Computed values

[DD-PBE0 on HSE06 geometries] baddeleyite (ZrO₂), titanium–vacancy defect pair (Ti_Zr–V_O), charge -1, spin 1/2, on the O site with 3 Zr at a mean 2.09 Å, about C1 symmetry, nucleus: Zr with 6 O at 2.04 to 2.29 Å, 3.85 Å from the atom with the most spin (remark: not checked against measurements; the sign means little, as η is near 1): quadrupole coupling eQVzz/h of ⁹¹Zr = 38.9 MHz
[PBEsol on HSE06 geometries] HfZrO4 (Pc), La on Hf's site next to Mg on Hf's site, polar orthorhombic phase, Hf and Zr in alternate (001) planes, charge 0, spin 1/2, about C1 symmetry, nucleus: Zr with 7 O at 2.04 to 2.30 Å, 2.1 Å from the atom with the most spin (remark: a lower, rearranged state exists): quadrupole coupling eQVzz/h of ⁹¹Zr = -50.9 MHz, net spin on the atom (in its Voronoi cell) = -0.005 electrons